First-principles data

the 8-formula-unit perovskite SrTiO3 cell containing 1 Zn and 2 Ta in place of Ti atoms (lowest-energy config. found, stress σ = 0, s.g. P1) was studied in PBEsol (remark: not checked against measurements), where its lowest zone-center optical phonon (40-atom cell, no LO-TO splitting) equals 29 cm-1 and its highest zone-center optical phonon (40-atom cell, no LO-TO splitting) equals 842 cm-1.